Calculated properties

formula, space group, system, theory, remark, result
CdAl2CSi, P3m1, at 3 GPa, DFT (LDA), -, DOS within ~0.2 eV of E_F 0.352 states/eV per atom
BaFe₂HfSi₂, P4mm, +0.8% equibiaxial strain in (100), r2SCAN+rVV10, -, DOS within ~0.2 eV of E_F 0.676 states/eV per atom
MgPd₃, Cmmm, uniaxially strained by -3.6% along [001], LAK, "doubtful: the average over energy may be far from the value at the Fermi level itself, and can even change the other way", DOS within ~0.2 eV of E_F 0.638 states/eV per atom; ⟨v_F⟩ 4.345 10⁵ m/s
IrSn4, Ccce, -, revPBE, -, DOS within ~0.2 eV of E_F 0.399 states/eV per atom
Ag₂AuSn₃, Cmmm, -, DFT (LDA), -, DOS within ~0.2 eV of E_F 0.379 states/eV per atom
GePt₆Si₂, P6̄2m, uniaxially strained by -3% along [112̄0], DFT-PBE, -, DOS within ~0.2 eV of E_F 0.215 states/eV per atom
NbRh, P4/mmm, -, rSCAN, -, DOS within ~0.2 eV of E_F 0.798 states/eV per atom; ⟨v_F⟩ 6.279 10⁵ m/s
ordered Nb₀.₅Ta₀.₅C, P4/mmm, -, LDA (VWN), -, DOS within ~0.2 eV of E_F 0.342 states/eV per atom; ⟨v_F⟩ 8.519 10⁵ m/s